Computed values

HSE06 hybrid DFT predicts that Pt<sub>2</sub>CuGa (P4/mmm, No. 123) (cell parameters taken from Pt<sub>2</sub>CuAl) has a calculated band gap of 0.00 eV.
BEEF-vdW gives rhombohedral graphite (C) (R-3m) (+1.12% shear strain between [1-100] and [11-20]) (remark: doubtful: the gap is so narrow that the bands may be crossed or inverted) a calculated smallest direct gap of 0.038 eV. In experiments on unstrained C (diamond, Fd-3m), the smallest direct gap is 7.02 eV (single crystal, 295 K, reflectance).